Calculated properties

compound  space group  measured  method  remark  result
Ge2S3Se  R-3m  -  LDA  doubtful: differences from other cells or methods may come from unequal k-meshes, smearings or other settings  G_VRH 28.63 GPa; VRH Young's modulus 73.62 GPa; elastic modulus C11 96.21 GPa; elastic modulus C12 36.77 GPa; elastic modulus C13 33.15 GPa; elastic modulus C33 117.9 GPa
Sn2Si4C5Ge  No. 8  -  SevenNet-l3i5 (machine-learned potential)  -  G_VRH 71.12 GPa; VRH Young's modulus 181.7 GPa; isotropic Poisson ratio (VRH) 0.277; Vickers hardness (empirical model) 10.74 GPa
ordered Cs0.5Rb0.5SrCl3  No. 38  -  PET-MAD-S 1.6 (machine-learned potential)  -  G_VRH 8.79 GPa; VRH Young's modulus 22.92 GPa; maximum phonon frequency at Γ (simulation cell) 230.7 cm^-1; isotropic Poisson ratio (VRH) 0.304; longitudinal sound velocity vl (polycrystalline) 3.219 km s⁻¹; transverse acoustic velocity vT in polycrystalline form 1.708 km s⁻¹
PtGe4 (platinum germanide)  No. 125  -  PET-MAD-S 1.6 (machine-learned potential)  -  G_VRH 35.82 GPa; VRH Young's modulus 93.65 GPa; elastic modulus C11 137.1 GPa; elastic modulus C12 60.86 GPa; elastic modulus C13 56.03 GPa; elastic modulus C33 113.3 GPa
BaSiGe  I41md  -  PET-MAD-S 1.6 (machine-learned potential)  -  G_VRH 24.57 GPa; VRH Young's modulus 61.75 GPa; maximum phonon frequency at Γ (simulation cell) 338.4 cm^-1; ΔH_mix relative to BaGe2 (I41/amd) and BaSi2 (I41/amd) 5.423 meV per atom
Bi3SbPO4Cl  No. 8  -  MACE-MPA-0 (machine-learned potential)  -  G_VRH 16.21 GPa; VRH Young's modulus 41.65 GPa; maximum phonon frequency at Γ (simulation cell) 536.5 cm^-1
ordered Cd0.75Hg0.25S0.25Te0.5Se0.25  No. 8  -  Stillinger-Weber (force field)  -  G_VRH 22.82 GPa; VRH Young's modulus 59.14 GPa; maximum phonon frequency at Γ (simulation cell) 335.7 cm^-1; ΔH_mix relative to Cd3HgSTe3 (R3m) and Cd3HgSSe3 (R3m) 8.046 meV per atom; isotropic Poisson ratio (VRH) 0.296; longitudinal sound velocity vl (polycrystalline) 3.542 km s⁻¹
TiVP4O14  P1  -  MACE-MPA-0+D3(BJ) (machine-learned potential)  -  G_VRH 34.81 GPa; VRH Young's modulus 86.26 GPa; maximum phonon frequency at Γ (simulation cell) 1141 cm^-1; ΔH_mix relative to VP2O7 (P21) and TiP2O7 (P21) -0.078 meV per atom; isotropic Poisson ratio (VRH) 0.239; longitudinal sound velocity vl (polycrystalline) 5.986 km s⁻¹
SiC3  No. 115  -  MACE-MPA-0 (machine-learned potential)  -  G_VRH 158.8 GPa; VRH Young's modulus 381.5 GPa; isotropic Poisson ratio (VRH) 0.202; longitudinal sound velocity vl (polycrystalline) 11.40 km s⁻¹; transverse acoustic velocity vT in polycrystalline form 6.972 km s⁻¹; Debye temperature from elastic constants 1139 K
ordered Zn0.75Cd0.25S0.5Se0.25Te0.25  No. 8  -  Stillinger-Weber (force field)  -  G_VRH 33.92 GPa; VRH Young's modulus 88.53 GPa; maximum phonon frequency at Γ (simulation cell) 422.2 cm^-1; ΔH_mix relative to Cd4S2SeTe (Pm) and Zn4S2SeTe (Pm) 11.74 meV per atom; isotropic Poisson ratio (VRH) 0.305; longitudinal sound velocity vl (polycrystalline) 4.906 km s⁻¹
W2MoGeSi5  No. 42  -  PET-MAD-S 1.6 (machine-learned potential)  -  G_VRH 165.1 GPa; VRH Young's modulus 384.7 GPa; isotropic Poisson ratio (VRH) 0.165; longitudinal sound velocity vl (polycrystalline) 6.692 km s⁻¹; transverse acoustic velocity vT in polycrystalline form 4.238 km s⁻¹; Debye temperature from elastic constants 581.7 K
Ti2CSi  No. 31  -  PET-OMat-S (machine-learned potential)  -  G_VRH 90.18 GPa; VRH Young's modulus 227.6 GPa; isotropic Poisson ratio (VRH) 0.262; longitudinal sound velocity vl (polycrystalline) 7.805 km s⁻¹; transverse acoustic velocity vT in polycrystalline form 4.431 km s⁻¹; Debye temperature from elastic constants 635.8 K
Y2BiSb (yttrium bismuth antimonide)  No. 123  -  MACE-MPA-0 (machine-learned potential)  -  G_VRH 32.94 GPa; VRH Young's modulus 82.38 GPa; ΔH_mix relative to YBi (Fm-3m) and YSb (Fm-3m) 5.776 meV per atom; isotropic Poisson ratio (VRH) 0.251; longitudinal sound velocity vl (polycrystalline) 3.813 km s⁻¹; transverse acoustic velocity vT in polycrystalline form 2.200 km s⁻¹
Rb3B2Ta3O12  No. 189  -  SevenNet-l3i5+D3(BJ) (machine-learned potential)  -  G_VRH 72.90 GPa; VRH Young's modulus 189.6 GPa; elastic modulus C11 310.7 GPa; elastic modulus C12 120.4 GPa; elastic modulus C13 63.86 GPa; elastic modulus C33 312.9 GPa
B2 CoFe  No. 221  ordered moment 2.9 μB (for Fe, ordered alloy, neutron diffraction and magnetometer)  PBE  -  G_VRH 93.69 GPa; VRH Young's modulus 242.2 GPa; elastic modulus C11 267.2 GPa; elastic modulus C12 157.9 GPa; elastic modulus C44 134.4 GPa; largest local magnetic moment (spin contribution) 2.808 Bohr magnetons
Sc2GeSiO7  Cm  -  r2SCAN  -  G_VRH 65.66 GPa; VRH Young's modulus 172.9 GPa; isotropic Poisson ratio (VRH) 0.317; longitudinal sound velocity vl (polycrystalline) 8.013 km s⁻¹; transverse acoustic velocity vT in polycrystalline form 4.148 km s⁻¹; Debye temperature from elastic constants 604.3 K
CuAu-ordered In0.5Ga0.5Sb  -  -  PET-MAD-S 1.6 (machine-learned potential)  -  G_VRH 23.67 GPa; VRH Young's modulus 60.25 GPa; ΔH_mix relative to InSb (F-43m) and GaSb (F-43m) 20.18 meV per atom; isotropic Poisson ratio (VRH) 0.273; longitudinal sound velocity vl (polycrystalline) 3.688 km s⁻¹; transverse acoustic velocity vT in polycrystalline form 2.062 km s⁻¹
TiPdSi2 (titanium palladium silicide)  No. 31  -  PET-MAD-S 1.6 (machine-learned potential)  -  G_VRH 48.70 GPa; VRH Young's modulus 130.8 GPa
ordered BiSbSe1.5Te1.5  No. 8  -  PET-OMAD-S+D3(BJ) (machine-learned potential)  -  G_VRH 21.89 GPa; VRH Young's modulus 56.58 GPa
ordered K4Zn0.5Hg0.5PAs  No. 6  -  PET-OMat-S (machine-learned potential)  -  G_VRH 7.29 GPa; VRH Young's modulus 18.90 GPa; maximum phonon frequency at Γ (simulation cell) 371.8 cm^-1; ΔH_mix relative to K4HgPAs (R3m) and K4ZnPAs (R3m) 1.353 meV per atom
MgHgZn4O6 (magnesium mercury zinc oxide)  No. 8  -  SevenNet-l3i5 (machine-learned potential)  -  G_VRH 30.06 GPa; VRH Young's modulus 82.93 GPa; maximum phonon frequency at Γ (simulation cell) 564.9 cm^-1; ΔH_mix relative to MgZn2O3 (Cm) and HgZn2O3 (Cm) 3.595 meV per atom; isotropic Poisson ratio (VRH) 0.379; longitudinal sound velocity vl (polycrystalline) 5.051 km s⁻¹
Ta2VSi6  C222  -  PET-MAD-S 1.6 (machine-learned potential)  -  G_VRH 138.8 GPa; VRH Young's modulus 327.2 GPa
ordered In0.5Ga0.5Se  No. 10  -  SevenNet-l3i5 (machine-learned potential)  -  G_VRH 20.11 GPa; VRH Young's modulus 52.16 GPa; maximum phonon frequency at Γ (simulation cell) 143.5 cm^-1; isotropic Poisson ratio (VRH) 0.297; longitudinal sound velocity vl (polycrystalline) 3.461 km s⁻¹; transverse acoustic velocity vT in polycrystalline form 1.860 km s⁻¹
HgMnO3 (mercury manganese oxide)  No. 221  -  r2SCAN  -  G_VRH 88.36 GPa; VRH Young's modulus 231.4 GPa; elastic modulus C11 324.8 GPa; elastic modulus C12 140.9 GPa; elastic modulus C44 86.05 GPa; largest local magnetic moment (spin contribution) 2.422 Bohr magnetons